Calculated properties

When the reaction Ru(tmm)(CO)3* → Ru(tmm)(CO)2* + CO* on Ru(10-11) (tmm: trimethylenemethane) is calculated with r²SCAN+rVV10//rev-vdW-DF2 (remark: this method puts whole depositions too far uphill), the reaction energy for separately adsorbed reactants and products is -0.85 eV. When Si on Ga's site next to Zn on Ga's site in InGaZnO4 (P2/m) (Ga and Zn ordered in rows, charge 0, C1 symmetry, local vibrational mode: the 3rd highest of 4, mostly of atoms other than the defect's Si) is calculated with DFT (r2SCAN) (remark: its lab check passed, but had no case like this), the harmonic vibrational frequency shift on substituting ³⁰Si for the defect's ²⁸Si is -1.7 cm-1 and the harmonic isotopic shift on replacing ¹⁶O with ¹⁸O at a site 1.68 Å from the defect's Si is -9.8 cm-1. We ran r²SCAN+rVV10 on a single Cu adatom on chlorinated monoclinic HfO2(-111), with 2.3 terminal Cl and 6.9 bridging Cl per nm² (reacted surface configurations included) (remark: this method missed its lab check; it reacts with the surface, and a lower structure may well be missing) and found that its adatom binding energy Eb, free-atom reference (positive = bound) is 2.04 eV. When the reaction MoO2Cl2 → MoO2Cl2* (in which the surface's O-Si bond parts) at a full inhibitor layer of butanethiol (bound by BuSH → C4H9S* + H*; 0.7 per nm²) on dried amorphous SiO2, with strained, exposed Si and 1.4 free OH per nm² (1.45 nm² cell, gas at 10 Pa) is calculated with transition-state theory on rev-vdW-DF2//r²SCAN+rVV10 (remark: not checked against measurements; an unconfirmed saddle; one patch of a glass that a learned potential made; the product can fall back, so it assumes a further step that takes 1 s; the slab has a lower form; with estimated vibrations), the log10 of the net rate per site in s⁻¹ at 250 °C, ignoring competing reactions is -2.0, the log10 of the net rate per site in s⁻¹ at 400 °C, ignoring competing reactions is -4.7 and the log10 of the net rate per site in s⁻¹ at 550 °C, ignoring competing reactions is -6.4.